DFT results

We ran rev-vdW-DF2//r2SCAN+rVV10 on Mo(C6H6)2 adsorbed on a full inhibitor layer of acetylacetone (enol) (bound by Hacac + NH2* → C5H7O2* + NH3; 3.4 per nm²) on NH2/NH-terminated amorphous Si3N4 (4.3 NH2/nm², 4.3 NH/nm²) (1.16 nm² periodic slab model) (remark: not checked against measurements; a structure isn't fully relaxed; one patch of a glass that a learned potential made; the slab has a lower form) and found that its molecular adsorption energy (negative if bound) is -0.55 eV.

When tricarbonyl(trimethylenemethane)ruthenium adsorbed on a full inhibitor layer of imidazole (bound by imidazole → C3H3N2* + ½ H2; 3.9 per nm²), less one molecule per cell, on pristine (100) surface of TiN (1.78 nm² periodic slab model) is calculated with optB88-vdW//r2SCAN+rVV10 (remark: not checked against measurements), the molecular adsorption energy (negative if bound) is -1.40 eV.

We ran r2SCAN+rVV10 on bis(cyclopentadienyl)ruthenium adsorbed on SiO2(101) (α-cristobalite, 4.9 single SiOH/nm²) (1.63 nm² periodic slab model) (remark: not checked against measurements) and found that its molecular adsorption energy (negative if bound) is -0.84 eV.

When H2 adsorbed on a full inhibitor layer of isopropanol (bound by iPrOH → C3H7O* + ½ H2; 3.4 per nm²) on bare Cu(111) surface (1.48 nm² periodic slab model) is calculated with optB88-vdW//r2SCAN+rVV10 (remark: r2SCAN+rVV10 missed its lab check on layers' densities and losses), the molecular adsorption energy (negative if bound) is -0.09 eV.

When HfCl4 adsorbed on a full inhibitor layer of imidazole (bound by imidazole → C3H3N2* + ½ H2; 6.1 per nm²) on bare W(110) surface (1.48 nm² periodic slab model) is calculated with r2SCAN+rVV10 (remark: not checked against measurements), the molecular adsorption energy (negative if bound) is -1.15 eV.

When trihydrido(trimethylamine)aluminium adsorbed on a full inhibitor layer of (dimethylamino)trimethylsilane (bound by SiMe3(NMe2) → SiC5H14N* + ½ H2; 1.9 per nm²) on bare Ru(0001) surface (1.57 nm² periodic slab model) is calculated with rev-vdW-DF2//r2SCAN+rVV10 (remark: not checked against measurements; it binds more strongly between the inhibitors), the molecular adsorption energy (negative if bound) is -0.39 eV.

When HfCl4 adsorbed on a full inhibitor layer of FC6H4NH2 (bound by FC6H4NH2 + OH* → C6H5NF* + H2O; 3.3 per nm²) on amorphous HfO2 with 6.7 OH per 100 Å² of surface (1.19 nm² periodic slab model) is calculated with rev-vdW-DF2//r2SCAN+rVV10 (remark: not checked against measurements; it binds more strongly between the inhibitors; one patch of a glass that a learned potential made), the molecular adsorption energy (negative if bound) is -0.58 eV.

We ran r2SCAN+rVV10 on bis(acetylacetonato)dicarbonylruthenium adsorbed on amorphous Al2O3 with 7.2 OH per nm² (2.22 nm² cell) (remark: not checked against measurements; one patch of a glass that a learned potential made; the slab has a lower form) and found that its molecular adsorption energy (negative if bound) is -1.48 eV.